DFT results

initially clean NiAl(110) after adsorption of 13.0 S atoms per nm² (lateral cell area of 0.92 nm²) was studied in r2SCAN+rVV10 (remark: a rebuilt layer, which a real surface needn't reach; r2SCAN+rVV10's magnetism here may be an artefact), where its mean length of the intact back bonds to Ni before the modification (lifted surface Al bonded to 4 S of the added atoms) equals 2.483 Å and its mean length of the intact back bonds to Ni after the modification (lifted surface Al bonded to 4 S of the added atoms) equals 2.965 Å.